DFT results

TPSS predicts that a neutral Ga vacancy (site 2 of 2) in Sc3InGa2N6 (Amm2) (24-atom cell, from the pure elements) (remark: doubtful: it includes the strain energy of another functional's geometry) has a formation energy of 4.80 eV.